Calculated properties

Within DFT (PBEsol), the (0 1 0) facet of GeSiO₄ (Cmmm) (12.3 Å thick) is found to have an electron affinity χ of 5.6 eV.
The (0001) surface of hexagonal LaCl3 (P63/m) (8.8 Å film) was studied in DFT (PBE), where its electron affinity χ equals 3.6 eV.
The (11-20) surface of Ti2AlN (P63/mmc) (4.5 Å film) was studied in DFT (PBE), where its density of states N(E) averaged over approximately EF ± 0.2 eV equals 0.614 states/eV per atom.
Within DFT (PBEsol), a neutral vacant Cd site in CdMnS₂ (R3m) (28-site supercell) is found to have a mean radial shift ⟨Δr⟩ of the defect's first neighbours (negative if inward) of -0.115 Å and a largest host-atom relaxation distance of 0.197 Å.
A freestanding sheet of hexagonal gallium(II) telluride (P6₃/mmc) (layer number N = 1) was studied in PBEsol+D3, where its cleaving energy equals 0.3 J/m2.
Within DFT-LDA, a freestanding sheet of GeSSe (P3m1) (2-layer) is found to have a cleaving energy of 0.2 J/m2.
Within RPBE, the (112̄0) facet of SrCdSnH₂ (P3m1) (7.1 Å thick) is found to have an electron affinity χ of 3.2 eV.
Within PET-OMat-S (machine-learned potential), Sn₄S₅TeSe₂ (Cm) is found to have an E_form of -0.3 eV per atom.
CsRbF₂ (R3̄m) was studied in WC, where its calculated lowest direct band-gap energy E_dir equals 5.518 eV.
Within MACE-MPA-0 (machine-learned potential), CsK₂Na (P4/mmm) is found to have an elastic constant C44 of 1.54 GPa, a highest zone-center phonon frequency of the computed cell of 76.77 cm⁻¹ and a mixing enthalpy with respect to P4/mmm CsK₃ and P4/mmm CsNa₃ of 6.244 meV atom⁻¹.
P replacing Si (next to 3 Pb and 1 Si) in PbSi₃ (R3m) (1 out of 21) was studied in DFT (PBEsol) (remark: doubtful), where its density of states N(E) averaged over approximately EF ± 0.4 eV equals 0.192 states/eV per atom.
A freestanding sheet of α-lead monoxide (P4/nmm) (2-layer) was studied in HSE06@PBE, where its electron affinity χ equals 2.2 eV.